Compound  System  Method  Remark  Result
Si dangling bond (backed by three N) near the interface of SiO2 on Si3N4  6.8 Å into the amorphous Si3N4 from interface 1  hybrid DFT (HSE06)  one site in one model; a metastable level; a nearby site is lower; a lower state of another sort isn't counted; this method missed its lab check  E$_t$ − E$_v$ (0/-1), a-Si$_3$N$_4$ 3.26 eV; separation between the amorphous Si$_3$N$_4$ conduction-band edge and the 0/-1 trap level, E$_C$ − E$_t$ 1.19 eV; E$_t$ − E$_v$ (0/-1), a-SiO$_2$ 5.67 eV; separation between the amorphous SiO$_2$ conduction-band edge and the 0/-1 trap level, E$_C$ − E$_t$ 1.80 eV
Ga3≡N• dangling bond near the Si$_3$N$_4$/polar GaN interfaces  1.0 Å into the GaN from interface 2, the N face, (000-1), of GaN against Si3N4  hybrid DFT (HSE06)  one site in one model; a metastable level; the defect moves or rebonds away from this site; a nearby site is lower; a lower state of another sort isn't counted; this method failed its lab check on Si and SiC  E$_t$ − E$_v$ (0/-1), a-Si$_3$N$_4$ 0.56 eV; separation between the amorphous Si$_3$N$_4$ conduction-band edge and the 0/-1 trap level, E$_C$ − E$_t$ 3.89 eV